{"compound": "monoclinic terbium indium zirconium sulfide TbInZrS5", "space_group": "C2/m", "method": "r2SCAN+rVV10", "enthalpy of formation [eV atom⁻¹]": -1.62}
{"compound": "orthorhombic ZrMnP2S", "space_group": "Cmmm", "method": "r2SCAN+rVV10", "computed bandgap [eV]": 0.00}
{"compound": "tetragonal BaMgSbBr", "space_group": "P4/nmm", "system": "(1 0 1) slab", "method": "r²SCAN", "surface formation energy [J m-2]": 0.39}
{"compound": "MnCr2VTe4", "space_group": "P-1", "system": "(111) surface", "method": "r²SCAN", "surface formation energy [J m-2]": 0.45}
{"compound": "monoclinic copper tungsten oxide Cu3WO5", "space_group": "Pm", "method": "r2SCAN+U", "ρ [g/cm³]": 6.53, "decomposition energy ΔEd (compound minus competing phases) [meV/atom]": 49}
{"compound": "triclinic niobium vanadium fluoride NbVF6", "space_group": "P-1", "method": "r2SCAN+U", "shear modulus [GPa]": 18}
{"compound": "tetragonal ZnCrTiSe3S", "space_group": "P4_1", "method": "r2SCAN+rVV10", "remark": "the magnetic order is undecided", "maximum atomic magnetic moment μ_max [μ_B]": 2.89, "volume magnetization μ0M [T]": 0.33, "magnitude of the spin polarization at the Fermi level [%]": 79, "E(lowest non-FM order) − E(FM) [meV per magnetic atom]": 0.0}
{"compound": "Li2Mn2GeO5", "space_group": "Cmc21", "method": "r²SCAN", "total magnetic moment per atom [Bohr magnetons per atom]": 0.00}
{"compound": "rhombohedral actinium nickel manganese oxide Ac4NiMn3O12", "space_group": "R-3", "system": "transition: Curie", "method": "r2SCAN+U linear response", "mean-field Curie temperature from linear-response theory [K]": 699, "linear-response Curie–Weiss temperature ΘCW [K]": 697, "spin-wave bandwidth (linear response) [meV]": 230, "magnon stiffness (linear response) [meV Å²]": 239}
{"compound": "triclinic FeTa3O6F6", "space_group": "P-1", "method": "r²SCAN", "cell volume per atom [Å^3/atom]": 14.3}
{"compound": "tetragonal cesium silver sulfide Cs12Ag2S5", "space_group": "I4/mmm", "system": "(1 0 7) slab", "method": "r²SCAN", "surface formation energy [J m-2]": 0.15}
{"compound": "triclinic PbAu2O3(O2)", "space_group": "P-1", "method": "r2SCAN+rVV10", "computed bandgap [eV]": 1.05}